At the PBEsol level, barium copper gold oxide (Ba2CuAuO4) [P4/mmm, No. 123] shows a spin polarisation near the Fermi level of -27.73 %, a shear modulus (Hill average) of 31.64 GPa, a Young's modulus (Hill average) of 83.29 GPa, an elastic constant C11 of 152.5 GPa, an elastic constant C12 of 51.83 GPa and an elastic constant C13 of 45.44 GPa. According to r2SCAN, Ni7Cu intermetallic [Fm-3m, No. 225] has a spin polarisation near the Fermi level of -75.83 % and a largest spin moment on one atom of 0.780 μB. According to WC, LuCo4Au [F-43m] has a spin polarisation near the Fermi level of -81.27 % and a largest spin moment on one atom of 1.501 μB. According to PBEsol, Mo2Co3Cu [P-6m2] (remark: doubtful) has a spin polarisation near the Fermi level of -6.01 %, a shear modulus (Hill average) of 76.77 GPa, a Young's modulus (Hill average) of 207.2 GPa, an elastic constant C11 of 322.4 GPa, an elastic constant C12 of 221.3 GPa and an elastic constant C13 of 143.2 GPa. According to PBEsol, Ag3PdNi [P2/m] (at 16 GPa) (remark: doubtful) has a spin polarisation near the Fermi level of -5.56 % and a largest spin moment on one atom of 0.072 μB. At the LDA (VWN) level, ZrTaFe2 [P4/mmm] (remark: doubtful) shows a spin polarisation near the Fermi level of 58.73 %. According to PBEsol, InCrO2 [R-3m] (+1% biaxial strain in the (11-20) plane) (remark: doubtful) has a spin polarisation near the Fermi level of 68.91 %. At the LDA level, Y3Co2Ga [P4/mmm] (remark: doubtful) shows a spin polarisation near the Fermi level of 2.11 %.